formula & symmetry & system & theory & result \\
\hline
TiSi2 & Cmcm & Cr migration by the interstitial mechanism, axes a < c < b & RPBE on r2SCAN geometries & Cr magnetic moment at the saddle point 1.50 Bohr magnetons \\
ZrSi2 & Cmcm & vacancy-mediated Cr diffusion, on Zr's site, paired with a vacancy of Zr, axes c < a < b & PBEsol on r2SCAN geometries & magnetic moment of Cr in the lowest-energy state 1.39 Bohr magnetons \\
Os & P6_3/mmc & Cr_Os defect & RPBE on r2SCAN geometries & Cr magnetic moment 0 Bohr magnetons \\
TiB2 & P6/mmm & vacancy-mediated Cr diffusion, on Ti's site, paired with a vacancy of Ti & PBEsol on r2SCAN geometries & Cr magnetic moment at the saddle point 0 Bohr magnetons \\